Calculations on HfS3 (001) on Tm2O3 (110) with r2SCAN+rVV10 with HSE06 band edges (remark: 4f levels left out) yield a valence band lineup (HfS3 measured from Tm2O3) of -0.634 eV and a conduction band lineup (HfS3 measured from Tm2O3) of -4.34 eV.

Calculations on NaCl (100) on CaTiO3 (010) with r2SCAN+rVV10 with HSE06 band edges yield a valence band lineup (NaCl measured from CaTiO3) of -0.153 eV and a conduction band lineup (NaCl measured from CaTiO3) of 2.61 eV.

With r2SCAN+rVV10 with HSE06 band edges, we obtain for F-43m CdSe(110) on R-3m Cs2O(0001), fit 2 a valence band lineup (CdSe measured from Cs2O) of -1.39 eV and a conduction band lineup (CdSe measured from Cs2O) of -2.27 eV.

With r2SCAN+rVV10 with HSE06 band edges, we obtain for Cmcm Gd3NbO7(100) on F-43m GaSb(110) (remark: 4f levels left out) a valence band lineup (Gd3NbO7 measured from GaSb) of -2.93 eV and a conduction band lineup (Gd3NbO7 measured from GaSb) of 0.711 eV.